First-principles data

hybrid DFT (HSE06) gives C on Si's site near the interface of nitrided SiO2 on the polar faces of 4H-SiC (0.7 Å into the 4H-SiC from interface 1, the Si face, (0001), of 4H-SiC against nitrided SiO2, at a site bonded to 3 C + 1 N) (remark: one site in one model; a metastable level; this method missed its lab check) a vertical level above valence band of 4H-SiC (charge -2 to -1) of 2.25 eV, a relaxation energy after the vertical transition (charge -2 to -1) of 0.86 eV and a mass-weighted displacement ΔQ between the charge states (-1/-2) of 1.3 amu^½ Å.